First-principles data

| compound | case | theory | remark | Gibbs energy change ΔG for forming the prereaction complex from the separated reactants at 25 °C [kJ/mol] | relative Gibbs energy of intermediate 1 (adduct, 25 °C, separated reactants = 0) [kJ/mol] | Gibbs energy of the 2nd intermediate with respect to the infinitely separated reactants at 25 °C (bond ruptured, new group attached to the centre) [kJ/mol] | relative Gibbs energy of the third transition state (hydrogen transfer, 25 °C, separated reactants = 0) [kJ/mol] | relative Gibbs energy of the post-reaction complex (25 °C, separated reactants as zero) [kJ/mol] |
|---|---|---|---|---|---|---|---|---|
| the aqueous cleavage of the Ge-Si bond of GeH2(OH)-SiH3 (a cluster model of SiGe) by F⁻ with NH4⁺ | 3 further explicit waters, etchant at 1 mol/L, its parts already together, associative path | PBE0-D3(BJ)/SMD//B3LYP-D4 | this method missed its lab check | 20.7 | 34.1 | 130.1 | 131.1 | 36.4 |